Calculated properties

the gas-phase reaction Ru(EtCp)(dmpd) + H2O → Ru(dmpd)(OH) + EtCpH, dmpd: 2,4-dimethylpentadienyl by ωB97M(2)//PBE0-D3(BJ) (remark: not checked against measurements) -> reaction enthalpy at 298 K 253.7 kJ/mol
gas-phase reaction Ni(EtCp)2 → Ni(EtCp)(CH3) + cyclo[C(CH2)CHCHCHCH] by r2SCAN-D4//PBE0-D3(BJ) (remark: not checked against measurements) -> reaction enthalpy at 298 K 259.2 kJ/mol
gas-phase reaction Ti(OMe)4 + H2S → Ti(OMe)3(SH) + MeOH by CCSD(T)//PBE0-D3(BJ) (remark: not checked against measurements) -> reaction enthalpy at 298 K 30.6 kJ/mol
gas-phase protolysis Cu(iPr-amd) + HI → CuI + HiPr-amd, HiPr-amd: N,N'-diisopropylacetamidine, iPr-amd: N,N'-diisopropylacetamidinate by r2SCAN-D4//ωB97X-D3(BJ) (remark: the same calculation in ωB97M-V missed its lab check on transition metals' reaction enthalpies) -> enthalpy of reaction at 298 K -101.6 kJ/mol
gas-phase reaction BH2I → BH2 + I by optB88-vdW//PBE0-D3(BJ) (remark: not checked against measurements) -> reaction enthalpy at 298 K 353.8 kJ/mol
abstraction SiCl(CH3)3(g) + H(g) → SiCl(CH2)(CH3)2(g) + H2(g) by PBE0-D3(BJ)//ωB97X-D3(BJ) -> enthalpy of reaction at 298 K -1.8 kJ/mol
the gas-phase reaction Hf(NMe2)(OMe)3 → HfH(OMe)3 + MeN=CH2 by PBE0-D3(BJ) (remark: not checked against measurements) -> reaction enthalpy at 298 K 192.2 kJ/mol, ΔrS(298 K, 1 bar) 147 J/(mol K)
the gas-phase reaction BH2I → BHI + H by optB88-vdW//PBE0-D3(BJ) (remark: not checked against measurements) -> reaction enthalpy at 298 K 423.8 kJ/mol